DFT results

1. Si–N bond cleavage by aqueous H2PO4⁻ in the silicon nitride cluster model Si(OH)F2-NHSiH3, plus 3 explicit H2O, etchant conc. 1 M, proceeding associatively: ωB97M-V/SMD//B3LYP-D4 (remark: this method missed its lab check) electronic energy of the product complex relative to the separated reactants -98.2 kJ/mol
2. aqueous Si–Ge oxidation reaction between H2O2 and the SiH2(GeH3)–GeH3 molecular cluster model of SiGe, stepwise oxidation mechanism, 6 additional explicit waters, etchant concentration 1 mol/L: ωB97M-V/SMD//B3LYP-D4 (remark: this method missed its lab check; a structure keeps a stray imaginary mode) electronic energy of the product complex relative to the separated reactants -448.1 kJ/mol
3. aqueous H3PO4 etching of the Hf–O bond of Hf(OH)3-OY(OH)2(H2O) (cluster model of doped/mixed HfO2), plus 3 explicit H2O, etchant conc. 1 M, route beginning with attachment of the incoming group to the metal: ωB97M-V/SMD//B3LYP-D4 (remark: this method missed its lab check; includes the metal's uptake of water; the metal may hold too few waters; forms with a further bridge, which can be much lower, were left out) electronic energy of the product complex relative to the separated reactants -244.9 kJ/mol
4. the aqueous cleavage of the Si-Ge bond of Si(GeH3)(OH)2-GeH3 (a cluster model of SiGe) by OH⁻, 1 further explicit water, etchant at 1 mol/L, associative path: ωB97M-V/SMD//B3LYP-D4 (remark: this method missed its lab check; with so few waters the separated reactants lie too high, so the etchant seems too reactive) electronic energy of the product complex relative to the separated reactants -169.3 kJ/mol
5. the aqueous cleavage of the Si-Si bond of SiH3-SiH3 (a cluster model of silicon) by OH⁻, 1 further explicit water, etchant at 1 mol/L, associative path: ωB97M-V/SMD//B3LYP-D4 (remark: this method missed its lab check; with so few waters the separated reactants lie too high, so the etchant seems too reactive) electronic energy of the product complex relative to the separated reactants -127.4 kJ/mol
6. aqueous cleavage of the Si-O bond of Si(OSi(OH)3)2(OH)-OSi(OH)3 (a cluster model of SiO2) by H3PO4, plus 3 explicit H2O, etchant conc. 1 M, proceeding associatively: ωB97M-V/SMD//B3LYP-D4 (remark: this method missed its lab check) electronic energy of the product complex relative to the separated reactants -58.0 kJ/mol
7. aqueous-phase hydrolysis of the Si-O linkage by H3O⁺ in the Si(OH)2F-OSi(OH)3 cluster representing SiO2, plus 6 explicit H2O, etchant conc. 1 M, proceeding associatively: ωB97M-V/SMD//B3LYP-D4 (remark: this method missed its lab check; probably too high, as the hydronium must stay beside the bond) electronic energy of the product complex relative to the separated reactants -56.8 kJ/mol